{"compound": "NaAg2CuI4", "space_group": "P-42m", "method": "PET-MAD-S 1.6 (machine-learned potential)", "remark": "doubtful: the cell and its end members may not have kept one structure", "enthalpy of mixing ΔH_mix from the P-43m end members Na3CuI4 and Ag3CuI4 [meV/atom]": 7.493}
{"compound": "Na2AgCuI4", "space_group": "P-42m", "method": "DFT-r2SCAN", "remark": "doubtful: the cell and its end members may not have kept one structure", "enthalpy of mixing ΔH_mix from the P-43m end members Na3CuI4 and Ag3CuI4 [meV/atom]": 4.770}